First-principles data

- NiSrGeN (space group P4/nmm), (100) surface, 7.5 Å film: PET-OMat-S (machine-learned potential) surface energy per unit area 1.01 J/m^2
- VNi2Al (space group Fm-3m), (110) surface, 10.1 Å film: mBEEF (remark: doubtful: it includes the strain energy of another functional's geometry) surface energy per unit area 2.15 J/m^2
- AlTi$_2$ (space group P$\bar{6}$2m), (10$\bar{1}$0) surface, 17.3 Å film: r²SCAN+D3(BJ)-ATM surface energy per unit area 2.10 J/m^2
- Sr2Ag2Ga (space group C2/c), (010) surface, 12.1 Å film: r²SCAN+rVV10 surface energy per unit area 0.84 J/m^2
- ZnHg$_2$S$_3$ (space group Cmc2$_1$), (100) surface, 18.1 Å film: r²SCAN+D3(BJ) surface energy per unit area 0.37 J/m^2
- PdNaKSe$_2$ (space group Cmc2$_1$), (110) surface, 3.6 Å film: DFT (PBEsol) surface energy per unit area 0.58 J/m^2
- Zr3O2 (space group R-3c), (10-11) surface, 13.8 Å film: SevenNet-l3i5 (machine-learned potential) surface energy per unit area 0.66 J/m^2
- ScY$_2$Mg (space group P4/mmm), (110) surface, 7.4 Å film: PET-MAD-S 1.6 (machine-learned potential) surface energy per unit area 1.05 J/m^2
- BaZn2AlSn (space group I4mm), (100) surface, 9.2 Å film: r2SCAN meta-GGA surface energy per unit area 0.78 J/m^2
- NbRu3Ge2 (space group P4/mmm), (101) surface, 8.6 Å film: PET-OMAD-S (machine-learned potential) surface energy per unit area 2.09 J/m^2
- SrAg2Zn (space group R3m), (11-20) surface, 4.5 Å film: rev-vdW-DF2 (remark: doubtful: it includes the strain energy of another functional's geometry) surface energy per unit area 0.75 J/m^2
- Ba$_4$TeI$_4$ (space group C2/m), (010) surface, 4.9 Å film: HSE06 hybrid DFT (remark: doubtful: it includes the strain energy of another functional's geometry) surface energy per unit area 0.28 J/m^2